Task: estimate the r²SCAN+rVV10 result for La,V-codoped polar orthorhombic HfO2 (Pca2₁) with 9.38% La and 9.38% V on the cation sites (unstressed, one Hf26La3V3O64 special quasi-random structure, single-domain, long axis labelled 1, positive 3 along the polarization relative to the fluorite parent phase) (remark: not checked against measurements; the polar phase is strongly distorted).
Answer: elastic stiffness coefficient c11 (Voigt notation) 165 GPa, elastic stiffness coefficient c22 (Voigt notation) 311 GPa, elastic stiffness coefficient c33 (Voigt notation) 330 GPa, elastic stiffness coefficient c23 (Voigt notation) 112 GPa, elastic stiffness coefficient c13 (Voigt notation) 49 GPa and elastic stiffness coefficient c12 (Voigt notation) 64 GPa

Task: estimate the PBEsol result for the Ti→Ta substitution at the coincident-site-lattice interface of C54 TiSi2(001) and cubic 3C-SiC(111) (Si-terminated) (interfacial area of 0.59 nm² per solute, 3:7 surface-cell matching, rotated 10.7°, strains of 1.6% and 1% applied to SiC, a the shortest and c the longest lattice axis) (remark: not checked against measurements; an idealized interface, with no sites tried inside the SiC).
Answer: lowest segregation energy, referenced to a substitutional site in bulk TiSi2 (negative values favour segregation) 0.14 eV

Task: estimate the r²SCAN with HSE06 band edges result for the W_i defect in ferroelectric lithium tantalate (remark: a lower state may be missing; spin-orbit coupling matters here, and is left out; less sure for a partly filled d or f shell; the host's gap is unsure; the guest may have taken a host atom's site).
Answer: (0/2+) defect level above the top of the valence band 4.26 eV and (0/2+) defect level below the bottom of the conduction band 1.18 eV

Q: What does HSE06 + one-dimensional multiphonon theory give for N_i–Bi_Si in silicon (overall spin moment 0 μB when the defect charge is +2, 1 μB when it is +1) (remark: such values missed their lab check badly, and real capture can be far faster)?
A: The direct multiphonon hole capture cross-section at 300 K, charge state +1 is 1.7e-16 cm², the direct multiphonon hole capture cross-section at 150 K, charge state +1 is 1e-16 cm², the direct multiphonon hole capture cross-section at 450 K, charge state +1 is 2e-16 cm², the C_p (300 K, direct multiphonon capture, defect charge q = +1 before capture) is 2.7e-09 cm³/s and the local Arrhenius activation energy of the cross-section for capturing a hole at charge +1, near 300 K is 0.01 eV.

Task: estimate the r2SCAN result for an O vacancy near the interface of nitrided SiO2 on 4H-SiC(11-20) (2-coordinated site (all Si) in amorphous SiO2, 3.4 Å away from interface 1) (remark: one site in one model; one charge is only metastable; the same calculation in HSE06 missed its lab check).
Answer: thermodynamic charge-state transition energy (+2/+1) measured from the valence band top of 4H-SiC -0.34 eV, thermodynamic charge-state transition energy (+2/0) measured from the valence band top of 4H-SiC -0.78 eV and thermodynamic charge-state transition energy (+1/0) measured from the valence band top of 4H-SiC -1.23 eV

Task: estimate the r²SCAN on r²SCAN+rVV10 geometries result for a surface Zr atom (bonded to 6 O, and to C of the adsorbate; 1.1 Å below the adsorbate-free surface's top heavy atom) beside intact adsorbed CO on clean (-111)-oriented monoclinic ZrO2 surface (0.75 nm⁻² coverage).
Answer: Bader atomic charge q(Zr) in the electronic ground state 2.63 e and final-state Bader charge of Zr, including the core-hole charge 2.67 e

Q: What does RPBE//r²SCAN+rVV10 give for the removal of one surface atom as GeH3(g) on Ge(111) bearing one H per top Ge atom, following adsorption of 6.4 H per nm² (cell area 1.25 nm²) (remark: not checked against measurements; a rebuilt layer, which a real surface needn't reach; an upper bound)?
A: The E_removal (easiest site found, any ligands from the surface) is 2.25 eV.

Q: What does HSE06-D3(BJ)//r²SCAN+rVV10 give for the etch step (*O)3SiF + H(g) → (*O)2SiF• + *OH (H• breaking the Si-O back bond, from the O side) on α-cristobalite SiO2(101) with 4.9 F per nm² (1.63 nm² cell) (remark: not checked against measurements)?
A: The pre-reaction adsorption energy (negative = favorable) is -0.03 eV, the reaction energy ΔE_r (product relative to isolated reactants) is 1.06 eV and the energy change on forming the product from the separated reactants at the most favourable site identified is 0.75 eV.